Calculated properties

Na2AuH5 (space group I4mm); PET-OMAD-S (machine-learned potential) (remark: without LO-TO splitting); highest optical phonon frequency at Γ 1986 1/cm